First-principles data

With r²SCAN, we obtain for hexagonal Zr₃IrNi₂Zn₃ (P-62m, no. 189) an a-axis lattice constant of 7.076 Å, a lattice parameter c of 3.296 Å, a calculated density of 9.056 g/cm^3 and a ⟨dNN⟩ of 2.619 Å. With r²SCAN, we obtain for In3Ga3AlP7 (R3m) a cell volume per atom of 22.6 Å^3/atom. Calculations on orthorhombic CsRbLi₂Br₃Cl (Amm2, no. 38) with HSE yield a cell volume per atom of 32.5 Å^3/atom. Calculations on YSi2 (P6/mmm) (+0.8% uniaxial strain along [0001]) with r²SCAN yield a DOS within ~0.2 eV of EF of 0.551 states/eV per atom, a Fermi velocity averaged over the Fermi surface of 7.399 10⁵ m/s, an E_strain of 0.482 meV atom⁻¹ and a uniaxial stress σ (positive in tension) of 0.978 GPa. Calculations on monoclinic PdPt₂TeS₅ (Cm, no. 8) with rVV10 yield a cell volume per atom of 20.7 Å^3/atom. Calculations on Ca2Rh3P (R-3m) with r²SCAN yield a bulk resistivity × MFP, c direction of 12.59 10⁻¹⁶ Ω m². With MS-B86bl, we obtain for tetragonal HfAu (P4/nmm, no. 129) a formation enthalpy of -0.63 eV per atom. Calculations on rhombohedral KNaBa₂Br₆ (R3, no. 146) (-1.5% biaxial strain in the (0001) plane) with G0W0+BSE yield a real part of the complex refractive index at 589 nm with excitonic effects of 1.743. Calculations on 2H-SiC (P63mc) (+1.5% biaxial strain in the (11-20) plane, other dimensions held) with HSE yield a computed electronic band gap of 3.12 eV. In the lab, unstrained SiC (2H, P63mc) shows a band gap of 3.3 eV. Calculations on orthorhombic In₂S₃ (Pbcn, no. 60) with GW (G0W0@r2SCAN) yield a computed electronic band gap of 1.34 eV. Experiment gives In2S3 (I41/amd) a band gap of 2.1 eV. Calculations on rhombohedral Ba₂AsCl (R-3m, no. 166) with PET-OMAD-S (machine-learned potential) yield an incompressibility of 27 GPa. With PET-MAD-S 1.6 (machine-learned potential), we obtain for rhombohedral Pb₇Se₅Te₂ (R-3m, no. 166) a shear modulus (VRH average) of 21.58 GPa, an E_VRH of 55.71 GPa, a C11 of 71.65 GPa, a C12 of 25.00 GPa, a C13 of 36.36 GPa and a C33 of 60.74 GPa.